First-principles data

Task: estimate the RPBE result for the orthorhombic ordered Zr0.5Ti0.5Si (010) surface [#26] (10.4 Å slab) (remark: doubtful: it includes the strain energy of another functional's geometry).
Answer: surface energy 2.2 J/m2

Q: What does PET-OMAD-S (machine-learned potential) give for the orthorhombic Cd3Se2Te (110) surface [#36] (4.3 Å slab)?
A: The surface energy is 0.2 J/m2.

Task: estimate the DFT (PBE) result for the trigonal Al2InP3 (11-20) surface [#156] (5.9 Å slab) (remark: doubtful: it includes the strain energy of another functional's geometry).
Answer: surface energy 0.8 J/m2

Q: What does PBEsol+D3(BJ) give for the (110) surface of beta-brass (CuZn) [Pm-3m] (14.7 Å film) (remark: doubtful: it includes the strain energy of another functional's geometry)?
A: The surface energy is 2.3 J/m2.

Task: estimate the PET-OMat-S (machine-learned potential) result for the monoclinic ordered LiCl0.75Br0.25 (010) surface [#12] (9.1 Å slab).
Answer: surface energy 0.3 J/m2

Task: estimate the DFT (r2SCAN) result for the orthorhombic aluminum trihydride (010) surface [#58] (11.0 Å slab) (remark: doubtful: it includes the strain energy of another functional's geometry).
Answer: surface energy 0.6 J/m2

Q: What does DFT (r2SCAN) give for the monoclinic Cr5W2 (110) surface [#12] (12.0 Å slab) (remark: doubtful)?
A: The surface energy is 3.7 J/m2.

Q: What does DFT (PBE) give for the trigonal copper indium oxide (11-20) surface [#156] (5.1 Å slab)?
A: The surface energy is 0.7 J/m2.